Cu₂Cd₀.₅Zn₀.₅GeS₄ (space group Pmn2₁), randomly substituted solid solution by DFT (r2SCAN) -> mixing energy 2.4 meV per atom, Ω (regular solution model) 0.077 eV per shared site, crystallographic density Dx 4.52 g/cc, excess volume over the linear Vegard interpolation between end members 0.0 %
CdGe₀.₆₂₅Si₀.₃₇₅As₂ (space group I4̄2d), randomly substituted solid solution by r²SCAN+rVV10 -> mixing energy 0.8 meV per atom, Ω (regular solution model) 0.013 eV per shared site, crystallographic density Dx 5.40 g/cc, excess volume over the linear Vegard interpolation between end members 0.0 %
GaN₀.₉₆₉P₀.₀₃₁ (space group F4̄3m), randomly substituted solid solution by DFT (r2SCAN) -> mixing energy 29.4 meV per atom, Ω (regular solution model) 1.970 eV per shared site, crystallographic density Dx 6.03 g/cc, excess volume over the linear Vegard interpolation between end members 0.0 %
Ru0.5Ge0.5O2 (space group P42/mnm), random alloy by DFT (r2SCAN) -> mixing energy 25.8 meV per atom, Ω (regular solution model) 0.309 eV per shared site, net magnetic spin moment μ_spin 0.00 μ_B/atom, crystallographic density Dx 6.60 g/cc, excess volume over the linear Vegard interpolation between end members 0.9 %